DFT results

Crystal, Space group, Functional, Shear modulus [GPa], Young's modulus [GPa]
Au12Re3WTa8, No. 99, r²SCAN, 64, 172
AlAgO2, No. 33, r²SCAN, 32, 88
Zr2KSbSe6, No. 162, r²SCAN, 13, 33
Ga2ZnNi3, No. 164, r²SCAN, 46.3, 128